HSE06 on r2SCAN geometries gives an O atom (bonded to 2 In and 2 Zn; 2.68 Å from the defect) at interstitial H (charge -1; as H on metal; nearest metals Zn at 1.7 Å, In at 1.8 Å, Zn at 2.8 Å, In at 2.8 Å and Ga at 2.9 Å) in InGaZnO4 with an amorphous structure (remark: such values missed their lab check; a learned potential made the glass; usually not the lowest form at this charge) a quadrupole coupling C_Q of ¹⁷O of 3.60 MHz. LAK on r2SCAN geometries predicts that an O atom (bonded to 2 In and 1 Ga; 2.91 Å from the defect) at interstitial H (charge -1; as H on metal; nearest metals Zn at 1.7 Å, Zn at 1.7 Å, In at 2.5 Å, Ga at 3.0 Å and Zn at 3.2 Å) in amorphous In-Ga-Zn-O (In:Ga:Zn = 2:1:1) (remark: such values missed their lab check; a learned potential made the glass; usually not the lowest form at this charge) has a quadrupole coupling C_Q of ¹⁷O of 3.86 MHz. r2SCAN with semicore states predicts that an O atom (bonded to 3 Ga at 1.87 to 1.95 Å) (the 3rd highest in coupling of 3 such) in Ga2O3 with an amorphous structure (pristine, quenched model 1) (remark: such values missed their lab check; a learned potential made the glass) has a quadrupole coupling C_Q of ¹⁷O of 5.40 MHz. HSE06 on r2SCAN geometries gives an O atom (bonded to 2 In, 1 Ga and 1 Zn; 2.35 Å from the defect) at interstitial H (charge -1; as a hydroxyl; nearest metals Zn at 2.5 Å, In at 2.7 Å, Ga at 2.7 Å, Ga at 2.9 Å and Ga at 3.0 Å) in amorphous In-Ga-Zn oxide (In:Ga:Zn = 2:1:2) (remark: such values missed their lab check; a learned potential made the glass; it may ionize in a larger cell; metals trap two of the electrons, and in HSE06 such forms are almost never as stable as charge +1; includes a lasting rearrangement of the glass; the sign means little, as η is near 1) a quadrupole coupling C_Q of ¹⁷O of 2.15 MHz. HSE06 on r2SCAN geometries gives an O atom (bonded to 1 In and 2 Ga; 2.99 Å from the defect) at an O vacancy (charge 0; the missing O was bonded to 4 In; nearest metals In at 1.8 Å, In at 2.2 Å, In at 2.3 Å, In at 2.4 Å and Ga at 3.6 Å) in amorphous ternary oxide containing indium and gallium in a mole ratio of 3 to 1 (remark: such values missed their lab check; a learned potential made the glass) a quadrupole coupling C_Q of ¹⁷O of 6.26 MHz. HSE06 on r2SCAN geometries predicts that an O atom (bonded to 3 In and 1 Ga; 3.83 Å from the defect) at interstitial H (charge -1; as H on metal; nearest metals Ga at 1.8 Å, In at 1.8 Å, In at 2.9 Å, Ga at 3.0 Å and Ga at 3.3 Å) in amorphous ternary oxide containing indium and gallium in a mole ratio of 2 to 1 (remark: such values missed their lab check; a learned potential made the glass; usually not the lowest form at this charge) has a quadrupole coupling C_Q of ¹⁷O of -1.63 MHz. HSE06 on r2SCAN geometries gives an O atom (bonded to 2 In and 2 Ga; 3.67 Å from the defect) at interstitial H (charge -1; as a hydroxyl; nearest metals Zn at 2.3 Å, Zn at 2.5 Å, Zn at 2.7 Å, In at 2.7 Å and In at 2.8 Å) in amorphous In-Ga-Zn-O (In:Ga:Zn = 4:2:3) (remark: such values missed their lab check; a learned potential made the glass; it may ionize in a larger cell; metals trap two of the electrons, and in HSE06 such forms are almost never as stable as charge +1; the sign means little, as η is near 1) a quadrupole coupling C_Q of ¹⁷O of 2.60 MHz. HSE06 on r2SCAN geometries gives an O atom (bonded to 3 Ga; 3.90 Å from the defect) at an O vacancy (charge +2; the missing O was bonded to 4 Ga; nearest metals Ga at 1.9 Å, Ga at 2.1 Å, Ga at 2.2 Å, Ga at 2.4 Å and Ga at 3.6 Å) in amorphous Ga-Zn oxide (Ga:Zn = 5:1) (remark: such values missed their lab check; a learned potential made the glass) a quadrupole coupling C_Q of ¹⁷O of 6.05 MHz. LAK on r2SCAN geometries predicts that an O atom (bonded to 1 Ga and 3 Zn; 2.84 Å from the defect) at an O vacancy (charge +2; the missing O was bonded to 1 In, 1 Ga and 2 Zn; nearest metals Ga at 2.0 Å, Zn at 2.1 Å, Zn at 2.6 Å, In at 2.7 Å and Zn at 3.2 Å) in amorphous In-Ga-Zn-O (In:Ga:Zn = 1:1:4) (remark: such values missed their lab check; a learned potential made the glass; includes a lasting rearrangement of the glass) has a quadrupole coupling C_Q of ¹⁷O of 3.42 MHz. HSE06 on r2SCAN geometries gives an O atom (bonded to 2 In and 2 Zn; 3.08 Å from the defect) at an O vacancy (charge +2; the missing O was bonded to 2 In and 2 Zn; nearest metals Zn at 1.8 Å, Zn at 2.4 Å, In at 2.6 Å, Zn at 2.6 Å and In at 2.7 Å) in amorphous In-Zn oxide (In:Zn = 1:3) (remark: such values missed their lab check; a learned potential made the glass) a quadrupole coupling C_Q of ¹⁷O of -3.84 MHz. LAK on r2SCAN geometries gives an O atom (neighbours Zn at 1.99 Å (which has 4 O), Zn at 2.07 Å (5 O), In at 2.13 Å (4 O), In at 2.16 Å (4 O); 2.43 Å from the defect) at an O vacancy (charge 0; the missing O was bonded to 4 In; nearest metals In at 2.0 Å, In at 2.0 Å, In at 2.5 Å, In at 3.0 Å and Zn at 3.4 Å) in amorphous In-Ga-Zn-O (In:Ga:Zn = 10:1:1) (remark: such values missed their lab check; a learned potential made the glass; it may ionize in a larger cell) a quadrupole coupling C_Q of ¹⁷O of 1.46 MHz and a field-gradient asymmetry η of 0.39. LAK on r2SCAN geometries predicts that an O atom (bonded to 1 In and 3 Zn; to 4 Zn without the defect; 3.84 Å from the defect) at interstitial H (charge +1; as a hydroxyl; nearest metals Zn at 2.5 Å, Zn at 2.5 Å, In at 2.7 Å, Ga at 2.9 Å and Zn at 3.0 Å) in amorphous In-Ga-Zn-O (In:Ga:Zn = 1:3:6) (remark: such values missed their lab check; a learned potential made the glass; the structure isn't a minimum in HSE06) has a quadrupole coupling C_Q of ¹⁷O of 2.23 MHz. LAK on r2SCAN geometries predicts that an O atom (bonded to 3 In and 1 Zn; to 2 In and 1 Zn without the defect; 2.98 Å from the defect) at interstitial H (charge +1; as a hydroxyl; nearest metals Zn at 2.5 Å, In at 2.6 Å, In at 2.7 Å, In at 3.1 Å and Ga at 3.2 Å) in amorphous In-Ga-Zn-O (In:Ga:Zn = 5:1:6) (remark: such values missed their lab check; a learned potential made the glass) has a quadrupole coupling C_Q of ¹⁷O of -1.89 MHz. r2SCAN predicts that an O atom (bonded to 2 In and 1 Zn; 3.66 Å from the defect) at interstitial H (charge -1; as a hydroxyl; nearest metals Ga at 2.5 Å, In at 2.7 Å, Ga at 2.8 Å, In at 3.0 Å and Zn at 3.1 Å) in amorphous In-Ga-Zn-O (In:Ga:Zn = 1:1:2) (remark: such values missed their lab check; a learned potential made the glass; the structure isn't a minimum in HSE06; metals trap two of the electrons, and in HSE06 such forms are almost never as stable as charge +1; includes a lasting rearrangement of the glass) has a quadrupole coupling C_Q of ¹⁷O of 4.47 MHz and a field-gradient asymmetry η of 0.54. r2SCAN gives an O atom (bonded to 1 In and 2 Ga; 2.56 Å from the defect) at an O vacancy (charge +2; the missing O was bonded to 1 In and 2 Ga; nearest metals Ga at 1.8 Å, Ga at 2.2 Å, In at 2.7 Å, Ga at 3.5 Å and Ga at 3.5 Å) in amorphous In-Ga oxide (In:Ga = 1:2) (remark: such values missed their lab check; a learned potential made the glass; includes a lasting rearrangement of the glass) a quadrupole coupling C_Q of ¹⁷O of 6.13 MHz and a field-gradient asymmetry η of 0.15. HSE06 on r2SCAN geometries gives an O atom (bonded to 4 In; 3.44 Å from the defect) at interstitial H (charge -1; as H on metal; nearest metals In at 2.0 Å, In at 2.0 Å, In at 2.7 Å, In at 3.1 Å and In at 3.2 Å) in amorphous In-Zn oxide (In:Zn = 5:1) (remark: such values missed their lab check; a learned potential made the glass; usually not the lowest form at this charge; includes a lasting rearrangement of the glass) a quadrupole coupling C_Q of ¹⁷O of -2.59 MHz. LAK on r2SCAN geometries gives an O atom (bonded to 1 In, 2 Ga and 1 Zn; 3.11 Å from the defect) at an O vacancy (charge +2; the missing O was bonded to 2 In and 1 Ga; nearest metals In at 2.2 Å, In at 2.5 Å, Ga at 3.0 Å, Ga at 3.1 Å and In at 3.3 Å) in amorphous In-Ga-Zn-O (In:Ga:Zn = 3:1:2) (remark: such values missed their lab check; a learned potential made the glass; includes a lasting rearrangement of the glass) a quadrupole coupling C_Q of ¹⁷O of -3.67 MHz. LAK on r2SCAN geometries gives an O atom (bonded to 3 In and 1 Zn; 2.81 Å from the defect) at an O vacancy holding one H (charge +1; as H on metal; the missing O was bonded to 2 In, 1 Ga and 1 Zn; nearest metals Ga at 2.0 Å, In at 2.3 Å, In at 2.5 Å, Zn at 2.5 Å and In at 3.4 Å) in amorphous In-Ga-Zn-O (In:Ga:Zn = 5:1:3) (remark: such values missed their lab check; a learned potential made the glass) a quadrupole coupling C_Q of ¹⁷O of -3.24 MHz. r2SCAN predicts that an O atom (bonded to 1 In and 2 Ga; 3.72 Å from the defect) at interstitial H (charge +1; as a hydroxyl; nearest metals Ga at 2.4 Å, Ga at 2.7 Å, In at 2.8 Å, Ga at 3.1 Å and Ga at 3.4 Å) in amorphous In-Ga-Zn-O (In:Ga:Zn = 3:2:1) (remark: such values missed their lab check; a learned potential made the glass) has a quadrupole coupling C_Q of ¹⁷O of 5.40 MHz and a field-gradient asymmetry η of 0.23. HSE06 on r2SCAN geometries gives an O atom (bonded to 2 In and 1 Ga; to 2 In and 2 Ga without the defect; 2.41 Å from the defect) at an O vacancy holding one H (charge +1; as H on metal; the missing O was bonded to 1 In and 2 Ga; nearest metals Ga at 1.7 Å, Ga at 1.9 Å, In at 2.2 Å, Ga at 3.4 Å and In at 3.4 Å) in amorphous In-Ga-Zn oxide (In:Ga:Zn = 1:4:1) (remark: such values missed their lab check; a learned potential made the glass) a quadrupole coupling C_Q of ¹⁷O of 4.76 MHz.